Calculated properties

- (001)-oriented AlP surface (P4<sub>2</sub>/mnm), 7.8 Å thin film: HISS calculated band gap 3.1 eV; vs measured: bulk AlP (phase not stated): band gap 2.45 eV (approximate)
- (010)-oriented PdAu<sub>2</sub>Sn<sub>4</sub> surface (C2/m), 10.4 Å thin film: PBEsol surface energy 0.9 J/m2
- Bi<sub>6</sub>Te<sub>7</sub>S (Cm): r2SCAN+D3(BJ) energy of formation -0.2 eV/atom
- YB<sub>6</sub> (Pm-3m), erbium-for-yttrium substitution, site fraction 1/4: PBEsol density of states within about 0.4 eV of the Fermi level 0.311 states/eV per atom, spin polarisation near the Fermi level -64.95 %, net spin moment of the cell 2.185 μB, largest spin moment on one atom 2.294 μB